We ran r²SCAN on an O atom (bonded to 3 In and 1 Zn; 2.51 Å from the defect) at an O vacancy holding two H (charge 0; as two H on metals; the missing O was bonded to 1 In, 1 Ga and 2 Zn; nearest metals Ga at 1.6 Å, Zn at 1.9 Å, In at 2.5 Å, Zn at 2.7 Å and Zn at 3.4 Å) in amorphous In-Ga-Zn oxide (In:Ga:Zn = 4:2:3) (remark: such values missed their lab check; a learned potential made the glass) and found that its quadrupole coupling C_Q of ¹⁷O is 3.88 MHz and its field-gradient asymmetry η is 0.64. We ran LAK on r2SCAN geometries on an O atom (bonded to 2 Ga and 1 Zn; 3.36 Å from the defect) at an O vacancy holding one H (charge -1; as H on metal; the missing O was bonded to 3 Ga; nearest metals Ga at 1.6 Å, Ga at 2.1 Å, Ga at 2.2 Å, Zn at 3.2 Å and Ga at 3.6 Å) in a-Ga-Zn-O (cation ratio Ga:Zn = 5:1) (remark: such values missed their lab check; a learned potential made the glass; metals trap two of the electrons; the sign means little, as η is near 1) and found that its quadrupole coupling C_Q of ¹⁷O is 4.52 MHz. When an O atom (bonded to 2 In and 1 Ga; 2.41 Å from the defect) at an O vacancy (charge +2; the missing O was bonded to 2 In and 2 Ga; nearest metals In at 2.0 Å, Ga at 2.3 Å, Ga at 2.4 Å, In at 2.5 Å and In at 3.5 Å) in a-In-Ga-O (cation ratio In:Ga = 1:2) is calculated with LAK on r2SCAN geometries (remark: such values missed their lab check; a learned potential made the glass; the sign means little, as η is near 1), the quadrupole coupling C_Q of ¹⁷O is -4.95 MHz. When an O atom (bonded to 1 In and 3 Zn; 2.99 Å from the defect) at an O vacancy holding one H (charge +1; as H on metal; the missing O was bonded to 4 Zn; nearest metals Zn at 1.9 Å, Zn at 2.0 Å, Zn at 2.1 Å, Zn at 3.1 Å and Zn at 3.1 Å) in a-In-Zn-O (cation ratio In:Zn = 1:5) is calculated with HSE06 on r2SCAN geometries (remark: such values missed their lab check; a learned potential made the glass), the quadrupole coupling C_Q of ¹⁷O is 2.79 MHz. We ran HSE06 on r2SCAN geometries on an O atom (bonded to 3 In; 3.01 Å from the defect) at interstitial H (charge +1; as a hydroxyl; nearest metals Zn at 2.4 Å, Ga at 2.4 Å, In at 2.6 Å, In at 2.6 Å and In at 2.7 Å) in In-Ga-Zn oxide (amorphous, 1:2:1 metal atomic ratio) (remark: such values missed their lab check; a learned potential made the glass) and found that its quadrupole coupling C_Q of ¹⁷O is 5.31 MHz. We ran LAK on r2SCAN geometries on an O atom (of a hydroxyl; neighbours In at 2.15 Å (which has 5 O), In at 2.16 Å (5 O), In at 2.33 Å (6 O); H at 0.968 Å; 0.97 Å from the defect) at interstitial H (charge +1; as a hydroxyl; nearest metals In at 2.7 Å, In at 2.7 Å, In at 2.9 Å, Zn at 3.1 Å and In at 3.1 Å) in In-Ga-Zn oxide (amorphous, 10:1:1 metal atomic ratio) (remark: such values missed their lab check; a learned potential made the glass) and found that its quadrupole coupling C_Q of ¹⁷O is -7.28 MHz and its field-gradient asymmetry η is 0.60. When an O atom (bonded to 4 In; to 3 In without the defect; 3.67 Å from the defect) at an O vacancy (charge 0; the missing O was bonded to 3 In; nearest metals In at 1.9 Å, In at 2.0 Å, In at 2.3 Å, In at 2.5 Å and In at 3.4 Å) in amorphous In2O3 is calculated with HSE06 on r2SCAN geometries (remark: such values missed their lab check; a learned potential made the glass; it may ionize in a larger cell; includes a lasting rearrangement of the glass), the quadrupole coupling C_Q of ¹⁷O is -1.94 MHz. When an O atom (bonded to 2 In and 1 Ga at 1.81 to 2.23 Å) in a-In-Ga-O (cation ratio In:Ga = 1:1) (defect-free, quenched sample 8) is calculated with r2SCAN with semicore states (remark: such values missed their lab check; a learned potential made the glass), the quadrupole coupling C_Q of ¹⁷O is 4.08 MHz. We ran r²SCAN on an O atom (bonded to 3 Ga; 3.60 Å from the defect) at interstitial H (charge -1; as a hydroxyl; nearest metals Ga at 2.5 Å, In at 2.7 Å, Ga at 2.7 Å, Ga at 2.9 Å and Ga at 2.9 Å) in a-In-Ga-O (cation ratio In:Ga = 1:5) (remark: such values missed their lab check; a learned potential made the glass; metals trap two of the electrons, and in HSE06 such forms are almost never as stable as charge +1) and found that its quadrupole coupling C_Q of ¹⁷O is 6.09 MHz and its field-gradient asymmetry η is 0.14. We ran r²SCAN on an O atom (bonded to 1 In and 2 Zn; 2.92 Å from the defect) at an O vacancy (charge +2; the missing O was bonded to 2 In and 1 Ga; nearest metals In at 2.3 Å, Ga at 2.6 Å, In at 2.8 Å, Zn at 3.0 Å and In at 3.8 Å) in In-Ga-Zn oxide (amorphous, 4:1:1 metal atomic ratio) (remark: such values missed their lab check; a learned potential made the glass) and found that its quadrupole coupling C_Q of ¹⁷O is 4.85 MHz and its field-gradient asymmetry η is 0.24. We ran r²SCAN on an O atom (bonded to 3 Zn; 3.07 Å from the defect) at an O vacancy (charge 0; the missing O was bonded to 1 Ga and 3 Zn; nearest metals Zn at 1.7 Å, Zn at 1.8 Å, Zn at 1.9 Å, Ga at 3.0 Å and Zn at 3.2 Å) in amorphous Ga-Zn oxide (Ga:Zn = 1:2) (remark: such values missed their lab check; a learned potential made the glass; includes a lasting rearrangement of the glass) and found that its quadrupole coupling C_Q of ¹⁷O is 4.43 MHz and its field-gradient asymmetry η is 0.81. When an O atom (bonded to 2 Ga and 2 Zn; to 1 Ga and 2 Zn without the defect; 3.88 Å from the defect) at interstitial H (charge -1; as a hydroxyl; nearest metals Ga at 2.5 Å, Zn at 2.5 Å, Zn at 2.6 Å, Ga at 2.7 Å and In at 2.9 Å) in In-Ga-Zn oxide (amorphous, 1:3:2 metal atomic ratio) is calculated with r²SCAN (remark: such values missed their lab check; a learned potential made the glass; metals trap two of the electrons, and in HSE06 such forms are almost never as stable as charge +1; includes a lasting rearrangement of the glass), the quadrupole coupling C_Q of ¹⁷O is 2.85 MHz and the field-gradient asymmetry η is 0.78. We ran HSE06 on r2SCAN geometries on an O atom (bonded to 3 In; to 4 In without the defect; 3.45 Å from the defect) at an O vacancy holding one H (charge +1; as H on metal; the missing O was bonded to 2 In and 1 Zn; nearest metals Zn at 1.9 Å, In at 2.2 Å, In at 2.5 Å, Zn at 3.2 Å and In at 3.2 Å) in a-In-Zn-O (cation ratio In:Zn = 5:1) (remark: such values missed their lab check; a learned potential made the glass) and found that its quadrupole coupling C_Q of ¹⁷O is 4.86 MHz. We ran LAK on r2SCAN geometries on an O atom (bonded to 2 In, 1 Ga and 1 Zn; 3.89 Å from the defect) at an O vacancy holding one H (charge -1; as H on metal; the missing O was bonded to 3 Ga and 1 Zn; nearest metals Ga at 1.5 Å, Ga at 1.8 Å, Zn at 2.2 Å, Ga at 2.4 Å and Zn at 3.4 Å) in amorphous In-Ga-Zn oxide (In:Ga:Zn = 1:4:1) (remark: such values missed their lab check; a learned potential made the glass; it may ionize in a larger cell; metals trap two of the electrons, and in HSE06 such forms are almost never as stable as charge +1) and found that its quadrupole coupling C_Q of ¹⁷O is 3.29 MHz. We ran LAK on r2SCAN geometries on an O atom (bonded to 4 Ga; to 3 Ga without the defect; 3.15 Å from the defect) at an O vacancy holding two H (charge +2; as one H on metal and a hydroxyl; the missing O was bonded to 3 Ga; nearest metals Ga at 1.9 Å, Ga at 2.3 Å, Ga at 2.5 Å, Ga at 2.7 Å and Ga at 2.9 Å) in Ga2O3 (amorphous) (remark: such values missed their lab check; a learned potential made the glass) and found that its quadrupole coupling C_Q of ¹⁷O is -1.95 MHz. We ran HSE06 on r2SCAN geometries on an O atom (bonded to 2 Ga and 1 Zn; 3.35 Å from the defect) at an O vacancy (charge +2; the missing O was bonded to 2 Ga and 1 Zn; nearest metals Ga at 1.9 Å, Ga at 2.1 Å, Zn at 2.5 Å, Ga at 3.4 Å and Ga at 3.5 Å) in a-Ga-Zn-O (cation ratio Ga:Zn = 2:1) (remark: such values missed their lab check; a learned potential made the glass) and found that its quadrupole coupling C_Q of ¹⁷O is 6.28 MHz. We ran LAK on r2SCAN geometries on an O atom (bonded to 2 In and 2 Zn; 3.24 Å from the defect) at an O vacancy holding one H (charge -1; as H on metal; the missing O was bonded to 3 In; nearest metals In at 1.8 Å, In at 2.0 Å, In at 3.0 Å, In at 3.5 Å and Zn at 3.5 Å) in a-In-Zn-O (cation ratio In:Zn = 2:1) (remark: such values missed their lab check; a learned potential made the glass; it may ionize in a larger cell; metals trap two of the electrons, and in HSE06 such forms are almost never as stable as charge +1; includes a lasting rearrangement of the glass) and found that its quadrupole coupling C_Q of ¹⁷O is 2.12 MHz. When an O atom (bonded to 1 In and 3 Zn at 1.97 to 2.17 Å) in a-In-Zn-O (cation ratio In:Zn = 1:3) (defect-free, quenched sample 7) is calculated with LAK on r2SCAN geometries (remark: such values missed their lab check; a learned potential made the glass), the quadrupole coupling C_Q of ¹⁷O is -3.62 MHz. When an O atom (bonded to 3 In and 1 Zn; 3.93 Å from the defect) at interstitial H (charge -1; as a hydroxyl; nearest metals Ga at 2.6 Å, In at 2.7 Å, In at 2.7 Å, Zn at 2.8 Å and Zn at 2.8 Å) in In-Ga-Zn oxide (amorphous, 3:1:2 metal atomic ratio) is calculated with r²SCAN (remark: such values missed their lab check; a learned potential made the glass; metals trap two of the electrons, and in HSE06 such forms are almost never as stable as charge +1; includes a lasting rearrangement of the glass), the quadrupole coupling C_Q of ¹⁷O is -1.56 MHz and the field-gradient asymmetry η is 0.84. We ran r²SCAN on an O atom (bonded to 3 In; 3.32 Å from the defect) at an O vacancy with one H 2.3 Å away (charge -1; as H on metal; the missing O was bonded to 1 In and 3 Zn; the metals nearest to the vacant site are In at 1.9 Å, Zn at 2.0 Å, Zn at 2.2 Å, Zn at 2.2 Å and In at 3.0 Å) in amorphous In-Zn oxide (In:Zn = 1:1) (remark: such values missed their lab check; a learned potential made the glass; it may ionize in a larger cell; metals trap two of the electrons, and in HSE06 such forms are almost never as stable as charge +1) and found that its quadrupole coupling C_Q of ¹⁷O is 2.79 MHz and its field-gradient asymmetry η is 0.31. When an O atom (bonded to 2 In, 1 Ga and 1 Zn; 3.74 Å from the defect) at interstitial H (charge -1; as H on metal; nearest metals Zn at 1.7 Å, In at 1.8 Å, Zn at 2.8 Å, Ga at 3.1 Å and In at 3.2 Å) in amorphous In-Ga-Zn oxide (In:Ga:Zn = 3:1:1) is calculated with HSE06 on r2SCAN geometries (remark: such values missed their lab check; a learned potential made the glass; usually not the lowest form at this charge), the quadrupole coupling C_Q of ¹⁷O is 4.40 MHz. We ran r²SCAN on an O atom (bonded to 2 In and 1 Ga; 3.64 Å from the defect) at an O vacancy (charge +2; the missing O was bonded to 2 In and 1 Ga; nearest metals Ga at 2.1 Å, In at 2.5 Å, In at 2.7 Å, In at 3.1 Å and In at 3.2 Å) in a-In-Ga-O (cation ratio In:Ga = 3:1) (remark: such values missed their lab check; a learned potential made the glass) and found that its quadrupole coupling C_Q of ¹⁷O is 5.94 MHz and its field-gradient asymmetry η is 0.52. When an O atom (bonded to 2 In and 2 Ga; to 2 In and 1 Ga without the defect; 3.41 Å from the defect) at an O vacancy with one H 4.4 Å away (charge +1; as H on metal; the missing O was bonded to 2 Ga and 1 Zn; the metals nearest to the vacant site are Ga at 1.8 Å, Ga at 2.0 Å, Zn at 2.7 Å, Zn at 2.9 Å and Zn at 3.2 Å) in amorphous InGaZnO4 generated with a cooling rate of 3 K/ps is calculated with LAK on r2SCAN geometries (remark: such values missed their lab check; a learned potential made the glass), the quadrupole coupling C_Q of ¹⁷O is -2.26 MHz. When an O atom (bonded to 1 Ga and 2 Zn; 3.02 Å from the defect) at an O vacancy (charge +2; the missing O was bonded to 2 In and 1 Ga; nearest metals Ga at 2.0 Å, In at 2.4 Å, In at 2.4 Å, Zn at 3.1 Å and Ga at 3.3 Å) in In-Ga-Zn oxide (amorphous, 2:1:2 metal atomic ratio) is calculated with LAK on r2SCAN geometries (remark: such values missed their lab check; a learned potential made the glass), the quadrupole coupling C_Q of ¹⁷O is 1.47 MHz.